tetragonal Rh4MgCa2Sb3 (P-4m2) by DFT (r2SCAN) => resistivity × MFP, worst axis 25.7 ×10⁻¹⁶ Ω m²
tetragonal PtEu2BaO5 (P-4b2) by DFT (r2SCAN) => resistivity × MFP, worst axis 129 ×10⁻¹⁶ Ω m², current spin polarisation P 100 %
MgAg4 (I4/m) by DFT (r2SCAN) => resistivity × MFP, worst axis 9.50 ×10⁻¹⁶ Ω m²
tetragonal InAu3Ba2Ge4 (P-4m2) by DFT (r2SCAN) => resistivity × MFP, worst axis 49.5 ×10⁻¹⁶ Ω m²
Sr2Pd3Bi2 (C2/m) by r²SCAN+rVV10 => resistivity × MFP, worst axis 47.0 ×10⁻¹⁶ Ω m²
orthorhombic ZnSr2Ba8 (Immm) by DFT (r2SCAN) => resistivity × MFP, worst axis 146 ×10⁻¹⁶ Ω m², current spin polarisation P -30 %
Y2NiAl7 (I41md) by DFT (r2SCAN) => resistivity × MFP, worst axis 36.0 ×10⁻¹⁶ Ω m²
La5Ir2In (I4/mcm) by DFT (r2SCAN) => resistivity × MFP, worst axis 36.2 ×10⁻¹⁶ Ω m², current spin polarisation P 4 %